Simulation summary

| crystal | space group | system | method | result |
|---|---|---|---|---|
| ordered CaPb2Te1.5Se1.5 | Pmmn, #59 | superlattice with a 2 + 2 repeat | SevenNet-0 (machine-learned potential) | Hill shear modulus 20.39 GPa; aggregate Young's modulus Y (VRH) 52.31 GPa; Poisson's ratio (Hill) 0.282; longitudinal wave velocity of the polycrystalline aggregate 3.183 km s⁻¹; polycrystalline shear wave velocity 1.753 km s⁻¹; Debye temperature ΘD from the average sound velocity 183.4 K |
| Hf3SnN | Cmcm | - | PET-OMat-S (machine-learned potential) | Hill shear modulus 59.03 GPa; aggregate Young's modulus Y (VRH) 155.1 GPa; maximum zone-centre phonon frequency ω_max of the modelled cell 497.6 cm^-1; Poisson's ratio (Hill) 0.313; longitudinal wave velocity of the polycrystalline aggregate 4.171 km s⁻¹; polycrystalline shear wave velocity 2.175 km s⁻¹ |
| YCu2Ni2In | Imm2, #44 | superlattice with a 1 + 1 repeat | PET-OMat-S (machine-learned potential) | Hill shear modulus 45.69 GPa; aggregate Young's modulus Y (VRH) 120.7 GPa; maximum zone-centre phonon frequency ω_max of the modelled cell 275.5 cm^-1; Poisson's ratio (Hill) 0.322; longitudinal wave velocity of the polycrystalline aggregate 4.601 km s⁻¹; polycrystalline shear wave velocity 2.360 km s⁻¹ |
| ordered K0.5Rb0.5GdSeS | P2/m, #10 | superlattice with a 1 + 1 repeat | MACE-MPA-0 (machine-learned potential) | Hill shear modulus 22.45 GPa; aggregate Young's modulus Y (VRH) 55.32 GPa; maximum zone-centre phonon frequency ω_max of the modelled cell 224.5 cm^-1; Poisson's ratio (Hill) 0.232; longitudinal wave velocity of the polycrystalline aggregate 3.731 km s⁻¹; polycrystalline shear wave velocity 2.203 km s⁻¹ |
| CaNiPdGeSi | P4/nmm | 1 + 1 superlattice | MACE-MPA-0 (machine-learned potential) | Hill shear modulus 35.47 GPa; aggregate Young's modulus Y (VRH) 94.06 GPa; elastic stiffness c11 149.9 GPa; elastic stiffness c12 47.50 GPa; elastic stiffness c13 73.28 GPa; elastic stiffness c33 122.8 GPa |
| Nb2V2CrMoAl2 | Pmn21, #31 | superlattice with a 2 + 2 repeat | SevenNet-0 (machine-learned potential) | Hill shear modulus 63.69 GPa; aggregate Young's modulus Y (VRH) 172.0 GPa; Poisson's ratio (Hill) 0.350; longitudinal wave velocity of the polycrystalline aggregate 6.427 km s⁻¹; polycrystalline shear wave velocity 3.087 km s⁻¹; Debye temperature ΘD from the average sound velocity 417.1 K |
| YGaGe | P2/m, #10 | superlattice with a 1 + 1 repeat | PET-OMAD-S (machine-learned potential) | Hill shear modulus 39.30 GPa; aggregate Young's modulus Y (VRH) 99.55 GPa; Poisson's ratio (Hill) 0.266; longitudinal wave velocity of the polycrystalline aggregate 4.515 km s⁻¹; polycrystalline shear wave velocity 2.548 km s⁻¹; Debye temperature ΘD from the average sound velocity 305.1 K |
| Mn2Al4GaGe | P-6m2, #187 | superlattice with a 1 + 1 repeat | PET-OMat-S (machine-learned potential) | Hill shear modulus 32.00 GPa; aggregate Young's modulus Y (VRH) 87.35 GPa; maximum zone-centre phonon frequency ω_max of the modelled cell 333.0 cm^-1; Poisson's ratio (Hill) 0.365 |